Within RPBE, LiTaO3 (space group #161) (structure type LiNbO3, shear plane (0001), shear direction [2-1-10], other σ_ij = 0) is found to have a true shear stress at a shear strain of 12.2% of 4.54 GPa and a true shear stress at a shear strain of 14% of 4.09 GPa.
Within GGA-PBEsol, Si (space group #227) ((111)[11-2] shear superimposed on a constant hydrostatic tensile stress of 2 GPa, other stress components relaxed, stress and strain relative to the hydrostatic state) is found to have a true shear stress at a shear strain of 1.4% of 0.73 GPa, a true shear stress at a shear strain of 3.5% of 1.78 GPa, a true shear stress at a shear strain of 7% of 3.33 GPa, a true shear stress at a shear strain of 10.5% of 4.56 GPa, a true shear stress at a shear strain of 14% of 5.45 GPa and a true shear stress at a shear strain of 17.5% of 6.15 GPa.